Task: estimate the r2SCAN+rVV10 result for one H2 molecule on free-standing monolayer 1H-MoS2 with one S vacancy in the upper face (dissociated and chemisorbed) (remark: one such state, which may not be the lowest).
Answer: height of its centre of mass above the sheet's mid-plane 1.11 Å, lateral center-of-mass offset from the defect center 0.18 Å, Bader charge of the molecule's atoms together -0.57 e, nearest H–Mo distance (H in the molecule, Mo in the sheet) 1.76 Å, H-H distance between the molecule's formerly bonded atoms 1.665 Å and maximum displacement d_max of any atom in the sheet 0.15 Å

Q: What does r2SCAN+rVV10 give for one CO molecule on free-standing monolayer h-BN with a ten-atom hole (two fused rings) whose 8 rim atoms each carry one H (the relaxed defect's two sides differ, and one is called the upper, in its physisorption well on the upper side)?
A: The height of its centre of mass above the sheet's mid-plane is 2.34 Å, the lateral center-of-mass offset from the defect center is 0.57 Å, the angle between the line from the molecule's O to its C and the normal that points away from the sheet is 158 degrees, the Bader charge of the molecule is -0.01 e, the nearest C–H distance (C in the molecule, H in the sheet) is 2.68 Å and the nearest C–N distance (C in the molecule, N in the sheet) is 3.30 Å.